Ni₂RhGe₃ (Cmmm)
functional: DFT-r2SCAN
theoretical density: 8.18 g/cm3
crystal binding energy relative to isolated atoms: 4.62 eV/atom
Fermi-level density of states: 0.622 per eV per atom